Calculated properties

| compound | symmetry | case | theory | remark | surface formation energy [J m-2] |
|---|---|---|---|---|---|
| AsCoS(221) slab | P2<sub>1</sub>3 | no spin | DFT-r2SCAN | may be polar | 1.54 |
| CoGe<sub>3</sub>Ni<sub>5</sub>(10-10) slab | P6<sub>3</sub>/mcm | - | DFT-r2SCAN | - | 1.47 |
| Cu<sub>2</sub>NiSc(010) slab | Pmmn | no spin | DFT-r2SCAN | - | 1.65 |
| COY<sub>2</sub>(101) slab | I4<sub>1</sub>/amd | - | DFT-r2SCAN | - | 1.32 |
| NbNi2Cu2 | Cmcm | (010) surface, no spin | DFT-r2SCAN | - | 1.68 |
| CaRh3Ga2 | P6/mmm | (20-21) surface | DFT-r2SCAN | - | 1.51 |
| Dy<sub>2</sub>NiSn<sub>6</sub>(041) slab | Cmmm | no spin | DFT-r2SCAN | - | 0.89 |
| CuGd<sub>12</sub>In<sub>3</sub>O<sub>24</sub>(2-1-13) slab | R-3 | - | DFT-r2SCAN | may be polar | 1.26 |
| BaLi<sub>2</sub>Se<sub>4</sub>Sn(100) slab | I-42m | - | DFT-r2SCAN | - | 0.40 |
| K<sub>2</sub>N<sub>2</sub>O<sub>5</sub>(10-1) slab | P1 | - | DFT-r2SCAN | - | 0.18 |
| IO<sub>12</sub>Sr<sub>5</sub>V<sub>3</sub>(10-12) slab | P6<sub>3</sub>/m | - | DFT-r2SCAN | - | 0.59 |
| O<sub>11</sub>Sb<sub>3</sub>Tl<sub>3</sub>(01-12) slab | R-3 | - | DFT-r2SCAN | perhaps lowered by a distortion | 0.85 |